DD-PBE0 on HSE06 geometries predicts that a pair made of S incorporated on the O sublattice and an interstitial H atom in monoclinic HfO2 in P2_1/c (charge 0, spin 1/2, on the O site with 3 Hf at a mean 2.08 Å, about C1 symmetry) (remark: this charge is never the stable one) has a net spin magnetization summed over all H sites of 0.37 electrons, a net spin magnetization summed over all Hf sites of 0.14 electrons, a net spin magnetization summed over all O sites of 0.18 electrons and a net spin magnetization summed over all S sites of 0.31 electrons.